r²SCAN run on Mg4Au2Ga3 [P-1] finished: Au 5d electron count per atom (filled states) = 9.7, mean energy of the filled gold 5d states measured from the Fermi level = -5.56 eV, Ga 4s electron count per atom (filled states) = 1.6, mean energy of the filled gallium 4s states measured from the Fermi level = -6.32 eV, Ga 4p electron count per atom (filled states) = 2.9, mean energy of the filled gallium 4p states measured from the Fermi level = -3.08 eV
r²SCAN+rVV10 run on Y8Si3AsTe3 [R-3m] finished: Y 4d electron count per atom (filled states) = 2.0, Si 3p electron count per atom (filled states) = 3.3, mean energy of the filled silicon 3p states measured from the Fermi level = -1.70 eV, As 4s electron count per atom (filled states) = 1.5, mean energy of the filled arsenic 4s states measured from the Fermi level = -10.91 eV, As 4p electron count per atom (filled states) = 4.0
r²SCAN+U run on KNa2BaFeTi3Si4O18 [P1] finished: K 3p electron count per atom (filled states) = 6.0, VBM-referenced center of mass of the occupied K 3p partial DOS = -11.32 eV, Ba 5p electron count per atom (filled states) = 5.9, VBM-referenced center of mass of the occupied Ba 5p partial DOS = -10.72 eV, Fe 3d electron count per atom (filled states) = 5.6, VBM-referenced center of mass of the occupied Fe 3d partial DOS = -5.43 eV
r²SCAN+U+rVV10 run on Cs3Fe2Cl9 [P-3m1] finished: Cs 5p electron count per atom (filled states) = 6.0, VBM-referenced center of mass of the occupied Cs 5p partial DOS = -5.64 eV, Fe 3d electron count per atom (filled states) = 5.8, VBM-referenced center of mass of the occupied Fe 3d partial DOS = -5.66 eV, Cl 3p electron count per atom (filled states) = 5.6, VBM-referenced center of mass of the occupied Cl 3p partial DOS = -1.32 eV
r²SCAN+rVV10 run on C14H12Br2N2Pb [C2/c] finished: N 2p electron count per atom (filled states) = 3.6, VBM-referenced center of mass of the occupied N 2p partial DOS = -4.57 eV, H 1s electron count per atom (filled states) = 0.7, VBM-referenced center of mass of the occupied H 1s partial DOS = -5.65 eV, Pb 6s electron count per atom (filled states) = 2.0, VBM-referenced center of mass of the occupied Pb 6s partial DOS = -6.05 eV
r²SCAN run on Hf3Fe2In [P4/mmm] finished: In 5p electron count per atom (filled states) = 2.4, mean energy of the filled indium 5p states measured from the Fermi level = -3.11 eV
r²SCAN run on Hf2Ga2Al [C2/m] finished: Hf 5d electron count per atom (filled states) = 3.1, mean energy of the filled hafnium 5d states measured from the Fermi level = -2.02 eV, Ga 4s electron count per atom (filled states) = 1.0, mean energy of the filled gallium 4s states measured from the Fermi level = -7.27 eV, Ga 4p electron count per atom (filled states) = 2.4, mean energy of the filled gallium 4p states measured from the Fermi level = -3.28 eV
r²SCAN run on Ni7AsP2 [I4/mmm] finished: P 3p electron count per atom (filled states) = 3.9, mean energy of the filled phosphorus 3p states measured from the Fermi level = -5.93 eV
r²SCAN run on ordered Cs0.875Na0.125Si [Pa-3] finished: Cs 5p electron count per atom (filled states) = 5.9, VBM-referenced center of mass of the occupied Cs 5p partial DOS = -9.33 eV, Si 3p electron count per atom (filled states) = 3.1, VBM-referenced center of mass of the occupied Si 3p partial DOS = -1.36 eV
r²SCAN+U+rVV10 run on Cu(AsF6)2 [P-1] finished: Cu 3d electron count per atom (filled states) = 9.1, VBM-referenced center of mass of the occupied Cu 3d partial DOS = -2.64 eV, As 4s electron count per atom (filled states) = 0.6, VBM-referenced center of mass of the occupied As 4s partial DOS = -9.05 eV, As 4p electron count per atom (filled states) = 0.9, VBM-referenced center of mass of the occupied As 4p partial DOS = -5.12 eV
r²SCAN+rVV10 run on C6H4BF3N2Se [P-1] finished: N 2p electron count per atom (filled states) = 3.6, VBM-referenced center of mass of the occupied N 2p partial DOS = -4.41 eV, Se 4p electron count per atom (filled states) = 3.1, VBM-referenced center of mass of the occupied Se 4p partial DOS = -3.47 eV, F 2p electron count per atom (filled states) = 5.6, VBM-referenced center of mass of the occupied F 2p partial DOS = -4.30 eV
r²SCAN run on YCo2Al9 [P6/mmm] finished: Y 4d electron count per atom (filled states) = 1.9, mean energy of the filled yttrium 4d states measured from the Fermi level = -2.49 eV, Co 3d electron count per atom (filled states) = 8.2, mean energy of the filled cobalt 3d states measured from the Fermi level = -2.40 eV, Al 3p electron count per atom (filled states) = 2.2, mean energy of the filled aluminum 3p states measured from the Fermi level = -4.05 eV
r²SCAN run on Li3Ca2USe6 [C2/m] finished: U 6d electron count per atom (filled states) = 2.7, U 5f electron count per atom (filled states) = 2.8, VBM-referenced center of mass of the occupied U 5f partial DOS = -0.56 eV, Se 4p electron count per atom (filled states) = 4.9, VBM-referenced center of mass of the occupied Se 4p partial DOS = -1.53 eV
r²SCAN+U run on CsLiCeBr5 [C2/c] finished: Cs 5p electron count per atom (filled states) = 6.0, VBM-referenced center of mass of the occupied Cs 5p partial DOS = -7.51 eV, Ce 5d electron count per atom (filled states) = 1.6, Ce 4f electron count per atom (filled states) = 1.2, VBM-referenced center of mass of the occupied Ce 4f partial DOS = -0.13 eV, Br 4p electron count per atom (filled states) = 5.5
r²SCAN run on KC2O2N5 [P-1] finished: K 3p electron count per atom (filled states) = 6.0, VBM-referenced center of mass of the occupied K 3p partial DOS = -11.89 eV, C 2p electron count per atom (filled states) = 2.3, VBM-referenced center of mass of the occupied C 2p partial DOS = -5.98 eV, O 2p electron count per atom (filled states) = 4.3, VBM-referenced center of mass of the occupied O 2p partial DOS = -3.83 eV
r²SCAN run on La4Cu5As8 [Amm2] finished: La 5d electron count per atom (filled states) = 2.1, La 4f electron count per atom (filled states) = 0.2, mean energy of the filled lanthanum 4f states measured from the Fermi level = -1.83 eV, Cu 3d electron count per atom (filled states) = 9.7, mean energy of the filled copper 3d states measured from the Fermi level = -3.06 eV, As 4s electron count per atom (filled states) = 1.6
r²SCAN run on LiLa2Ni4Si3 [P-4m2] finished: La 5d electron count per atom (filled states) = 2.4, mean energy of the filled lanthanum 5d states measured from the Fermi level = -2.66 eV, La 4f electron count per atom (filled states) = 0.2, mean energy of the filled lanthanum 4f states measured from the Fermi level = -1.80 eV, Ni 3d electron count per atom (filled states) = 8.9, mean energy of the filled nickel 3d states measured from the Fermi level = -1.98 eV
r²SCAN run on ordered Mg0.8Zn0.2Pt3 [P4/mmm] finished: Pt 5d electron count per atom (filled states) = 9.1, mean energy of the filled platinum 5d states measured from the Fermi level = -3.34 eV, Zn 3d electron count per atom (filled states) = 10, mean energy of the filled zinc 3d states measured from the Fermi level = -7.14 eV
r²SCAN run on BeSO4 [I-4] finished: S 3p electron count per atom (filled states) = 1.2, VBM-referenced center of mass of the occupied S 3p partial DOS = -6.19 eV, O 2p electron count per atom (filled states) = 4.9, VBM-referenced center of mass of the occupied O 2p partial DOS = -2.66 eV
r²SCAN+rVV10 run on K3BiP2S8 [P212121] finished: S 3p electron count per atom (filled states) = 4.7, VBM-referenced center of mass of the occupied S 3p partial DOS = -2.28 eV
r²SCAN run on Ca3Hf2TaN6 [C2/m] finished: Hf 5d electron count per atom (filled states) = 2.1, mean energy of the filled hafnium 5d states measured from the Fermi level = -4.64 eV, Ta 5d electron count per atom (filled states) = 2.8, mean energy of the filled tantalum 5d states measured from the Fermi level = -4.99 eV, N 2p electron count per atom (filled states) = 4.4, mean energy of the filled nitrogen 2p states measured from the Fermi level = -4.22 eV
r²SCAN+rVV10 run on C12H17N3O3 [P-1] finished: C 2p electron count per atom (filled states) = 2.8, VBM-referenced center of mass of the occupied C 2p partial DOS = -5.09 eV, H 1s electron count per atom (filled states) = 0.7, VBM-referenced center of mass of the occupied H 1s partial DOS = -5.53 eV, O 2p electron count per atom (filled states) = 4.5, VBM-referenced center of mass of the occupied O 2p partial DOS = -3.56 eV
r²SCAN run on LaMg2PtAu [I4mm] finished: La 5d electron count per atom (filled states) = 2.2, mean energy of the filled lanthanum 5d states measured from the Fermi level = -2.59 eV, La 4f electron count per atom (filled states) = 0.2, mean energy of the filled lanthanum 4f states measured from the Fermi level = -2.21 eV, Pt 5d electron count per atom (filled states) = 9.3, mean energy of the filled platinum 5d states measured from the Fermi level = -3.35 eV
r²SCAN run on La3CoAg [Pnma] finished: La 5d electron count per atom (filled states) = 2.3, mean energy of the filled lanthanum 5d states measured from the Fermi level = -1.52 eV, La 4f electron count per atom (filled states) = 0.2, mean energy of the filled lanthanum 4f states measured from the Fermi level = -1.50 eV, Co 3d electron count per atom (filled states) = 7.9, mean energy of the filled cobalt 3d states measured from the Fermi level = -1.85 eV
r²SCAN run on BaSrCa2In4 [R-3m] finished: Ba 5p electron count per atom (filled states) = 5.9, mean energy of the filled barium 5p states measured from the Fermi level = -13.70 eV, In 5s electron count per atom (filled states) = 1.6, mean energy of the filled indium 5s states measured from the Fermi level = -5.18 eV, In 5p electron count per atom (filled states) = 2.7, mean energy of the filled indium 5p states measured from the Fermi level = -1.34 eV
r²SCAN+U run on Ba3CaCuSi6O17 [Ama2] finished: Ba 5p electron count per atom (filled states) = 5.9, VBM-referenced center of mass of the occupied Ba 5p partial DOS = -10.66 eV, Cu 3d electron count per atom (filled states) = 9.2, VBM-referenced center of mass of the occupied Cu 3d partial DOS = -3.25 eV, Si 3p electron count per atom (filled states) = 0.9, VBM-referenced center of mass of the occupied Si 3p partial DOS = -4.96 eV
r²SCAN run on TlBi2GaO6 [R3] finished: Bi 6p electron count per atom (filled states) = 1.3, VBM-referenced center of mass of the occupied Bi 6p partial DOS = -3.36 eV, Ga 4s electron count per atom (filled states) = 0.5, VBM-referenced center of mass of the occupied Ga 4s partial DOS = -5.58 eV, Ga 4p electron count per atom (filled states) = 0.8, VBM-referenced center of mass of the occupied Ga 4p partial DOS = -3.67 eV
r²SCAN run on PrMoO4Cl [P21/c] finished: Pr 5d electron count per atom (filled states) = 1.1, VBM-referenced center of mass of the occupied Pr 5d partial DOS = -2.77 eV, Mo 4d electron count per atom (filled states) = 3.3, VBM-referenced center of mass of the occupied Mo 4d partial DOS = -4.28 eV, O 2p electron count per atom (filled states) = 4.7, VBM-referenced center of mass of the occupied O 2p partial DOS = -2.49 eV
r²SCAN run on Ag6SiO4(SeO4) [I4_1/amd] finished: Ag 4d electron count per atom (filled states) = 9.8, mean energy of the filled silver 4d states measured from the Fermi level = -3.04 eV, Si 3p electron count per atom (filled states) = 0.9, mean energy of the filled silicon 3p states measured from the Fermi level = -5.68 eV, Se 4p electron count per atom (filled states) = 1.4, mean energy of the filled selenium 4p states measured from the Fermi level = -7.57 eV
r²SCAN+rVV10 run on KAcSiS4 [P2_1/m] finished: K 3p electron count per atom (filled states) = 6.0, VBM-referenced center of mass of the occupied K 3p partial DOS = -12.76 eV, Ac 6d electron count per atom (filled states) = 1.7, Ac 5f electron count per atom (filled states) = 0.5, VBM-referenced center of mass of the occupied Ac 5f partial DOS = -2.83 eV, Si 3p electron count per atom (filled states) = 2.2
r²SCAN+U run on PbV(PO4)2 [C2/m] finished: Pb 6s electron count per atom (filled states) = 1.9, VBM-referenced center of mass of the occupied Pb 6s partial DOS = -5.41 eV, Pb 6p electron count per atom (filled states) = 0.7, VBM-referenced center of mass of the occupied Pb 6p partial DOS = -3.93 eV, V 3d electron count per atom (filled states) = 2.9, VBM-referenced center of mass of the occupied V 3d partial DOS = -3.50 eV
r²SCAN+rVV10 run on PaOTe [P4/nmm] finished: Pa 6d electron count per atom (filled states) = 2.0, mean energy of the filled protactinium 6d states measured from the Fermi level = -5.34 eV, Pa 5f electron count per atom (filled states) = 1.8, mean energy of the filled protactinium 5f states measured from the Fermi level = -1.84 eV, O 2p electron count per atom (filled states) = 4.6, mean energy of the filled oxygen 2p states measured from the Fermi level = -6.50 eV